Simulation summary

| Compound | Space group | System | Method | Result |
|---|---|---|---|---|
| GeSb2Te4 | R-3m | - | PBEsol | density of states within about 0.4 eV of the Fermi level 0.434 states/eV per atom |
| CrF<sub>3</sub> | R-3c | Ni incorporated on the Cr sublattice (Ni<sub>Cr</sub>), 1 in 8 | r2SCAN | net spin moment of the cell 22 μB; largest spin moment on one atom 2.849 μB |